First-principles data

* amorphous ternary oxide containing indium and gallium in a mole ratio of 1 to 5, Ga atom (bonded to 4 O; 3.06 Å from the defect) at interstitial H (charge +1; as a hydroxyl; nearest metals Ga at 2.4 Å, Ga at 2.5 Å, Ga at 2.9 Å, In at 3.0 Å and Ga at 3.1 Å): LAK on r2SCAN geometries (remark: such values missed their lab check; a learned potential made the glass; includes a lasting rearrangement of the glass) ⁷¹Ga quadrupolar coupling constant C_Q -19.9 MHz
* amorphous ternary oxide containing gallium and zinc in a mole ratio of 5 to 1, Ga atom (bonded to 4 O and 1 H; to 5 O without the defect; 1.74 Å from the defect) at interstitial H (charge -1; as H on metal; nearest metals Zn at 1.7 Å, Ga at 1.7 Å, Zn at 2.5 Å, Ga at 2.9 Å and Ga at 3.1 Å): r2SCAN (remark: such values missed their lab check; a learned potential made the glass; usually not the lowest form at this charge) ⁷¹Ga quadrupolar coupling constant C_Q -24.8 MHz, EFG asymmetry parameter η 0.78
* a-InGaZnO (In:Ga:Zn = 1:4:1), Ga atom (neighbours O at 1.83, 1.88 and 1.96 Å; H at 1.54 Å; nearest metal Ga at 2.81 Å; 1.54 Å from the defect) at interstitial H (charge -1; as H on metal; nearest metals Ga at 1.5 Å, Ga at 2.6 Å, Ga at 2.6 Å, In at 2.9 Å and Zn at 3.2 Å): HSE06 on r2SCAN geometries (remark: such values missed their lab check; a learned potential made the glass; usually not the lowest form at this charge; includes a lasting rearrangement of the glass; the sign means little, as η is near 1) ⁷¹Ga quadrupolar coupling constant C_Q 32.0 MHz, EFG asymmetry parameter η 0.91
* amorphous Ga2O3, Ga atom (bonded to 5 O at 1.79 to 2.13 Å), defect-free, quenched sample 7: r2SCAN (remark: such values missed their lab check; a learned potential made the glass) ⁷¹Ga quadrupolar coupling constant C_Q -32.7 MHz, EFG asymmetry parameter η 0.47